Computed values

Crystal, Space group, Method, Result
orthorhombic Sc3HfCN4, No. 65, r²SCAN, mass density 5.07 g/cm³; ΔE vs. competing phases 287 meV per atom; cohesive energy 6.68 eV atom⁻¹
hexagonal Lu4Ni3Si3I, No. 194, r²SCAN, equilibrium crystal shape (ECS) elongation 1; proportion of the equilibrium particle surface occupied by the dominant facet type 67 %; mean surface energy of the equilibrium morphology 0.63 J m-2
Zn2Ga2S5, C2, "the study of doping limits (r2SCAN, against HSE06's band edges)", "Fermi-level limit for hole doping, measured upward from the top of the valence band 1.02 eV; n-type doping limit below the CBM 0.93 eV; min(n-type doping limit below CBM, p-type doping limit above VBM) 0.93 eV"
rhombohedral ZrNbNi3Si, No. 160, r²SCAN, elastic shear modulus 101 GPa; modulus of elasticity 259 GPa